r2SCAN meta-GGA run on CdS [F-43m], under [100] uniaxial tensile stress finished: d(Cd–S) of the most stretched bond at tensile strain ε = 12.5% = 2.574 angstrom, d(Cd–S) of the most stretched bond at tensile strain ε = 15% = 2.584 angstrom, d(Cd–S) of the most stretched bond at tensile strain ε = 17.5% = 2.596 angstrom, d(Cd–S) of the most stretched bond at tensile strain ε = 20% = 2.608 angstrom, d(Cd–S) of the most stretched bond at tensile strain ε = 22.5% = 2.623 angstrom